* tetragonal Mg₂Zr₂NiPtZn₂ (space group P4̄m2): r²SCAN ⟨q_Bader⟩(Mg) 1.58 e, ⟨q_Bader⟩(Zr) 1.41 e, ⟨q_Bader⟩(Ni) -1.74 e, ⟨q_Bader⟩(Pt) -2.38 e, ⟨q_Bader⟩(Zn) -0.93 e
* YbMn4Cm3O12 (space group Pm): r2SCAN+U ⟨q_Bader⟩(Yb) 2.09 e, ⟨q_Bader⟩(Mn) 1.80 e, average Bader charge of Cm 2.12 e, ⟨q_Bader⟩(O) -1.31 e
* orthorhombic Ti₈Rh₇Al₁₅ (space group Imm2): r²SCAN ⟨q_Bader⟩(Ti) 1.20 e, ⟨q_Bader⟩(Rh) -3.99 e, ⟨q_Bader⟩(Al) 1.22 e
* orthorhombic Ag₂CrO₄ (space group Pnma): r²SCAN ⟨q_Bader⟩(Ag) 0.81 e, ⟨q_Bader⟩(Cr) 2.14 e, ⟨q_Bader⟩(O) -0.94 e
* Ca5Zn2Sn (space group I4/mcm): r²SCAN ⟨q_Bader⟩(Ca) 1.28 e, ⟨q_Bader⟩(Zn) -1.77 e, ⟨q_Bader⟩(Sn) -2.85 e
* KHg2InBr8 (space group P-1): r2SCAN+rVV10 ⟨q_Bader⟩(K) 0.85 e, ⟨q_Bader⟩(Hg) 0.73 e, ⟨q_Bader⟩(In) 1.52 e, ⟨q_Bader⟩(Br) -0.48 e
* monoclinic Ni₂PtTe₆ (space group C2/m): r2SCAN+rVV10 ⟨q_Bader⟩(Ni) 0.08 e, ⟨q_Bader⟩(Pt) -0.46 e, ⟨q_Bader⟩(Te) 0.05 e
* Zr8C2N (space group C2/m): r²SCAN ⟨q_Bader⟩(Zr) 0.81 e, ⟨q_Bader⟩(C) -2.25 e, ⟨q_Bader⟩(N) -1.98 e